transition-state theory on HSE06-D3(BJ)//r2SCAN+rVV10 gives the reaction O-Si(nPr)(OMe)2* + H2O → O-Si(OH)(OMe)2* + C3H8 (co-reactant's ligand exchange; following O-H* + Si(nPr)(OMe)3 → O-Si(nPr)(OMe)2* + MeOH; the grafted Si is bonded to one O of the surface) on SiO2(101) surface (α-cristobalite) bearing 4.9 OH/nm² as single silanols (slab model with a 1.63 nm² lateral cell) (remark: r2SCAN+rVV10 missed its lab check on barriers; a higher saddle may lie on the way) a log10 of the rate in s⁻¹ per unoccupied site for gas-phase reactant at 1 Torr crossing the barrier at 100 °C of -22.4, a log10 of the rate in s⁻¹ per unoccupied site for gas-phase reactant at 1 Torr crossing the barrier at 200 °C of -17.3, a log10 of the rate in s⁻¹ per unoccupied site for gas-phase reactant at 1 Torr crossing the barrier at 300 °C of -13.9, a log10 of the rate in s⁻¹ per unoccupied site for gas-phase reactant at 1 Torr crossing the barrier at 400 °C of -11.5, a log10[k(100 °C)/s⁻¹], starting from the adsorbed state of -18.8 and a log10[k(200 °C)/s⁻¹], starting from the adsorbed state of -12.2.

transition-state theory on RPBE//r2SCAN+rVV10 gives the etch step (*Ge)(*Si)SiCl2 + HCl(g) → (*Si)SiCl3 + *GeH (HCl breaking the Si-Ge back bond; once the site has reacted with 1 HCl) on 2×1-reconstructed Si0.5Ge0.5(100) surface, one Cl per dimer atom (periodic surface cell, 1.22 nm² in area) (remark: r2SCAN+rVV10 missed its lab check on barriers; includes the strain of a crowded layer; one random arrangement of the alloy) a base-10 logarithm of the forward rate per unoccupied site in s⁻¹, from the gas at 1 Torr, 25 °C of -32.6, a base-10 logarithm of the forward rate per unoccupied site in s⁻¹, from the gas at 1 Torr, 250 °C of -17.6 and a base-10 logarithm of the forward rate per unoccupied site in s⁻¹, from the gas at 1 Torr, 600 °C of -9.4.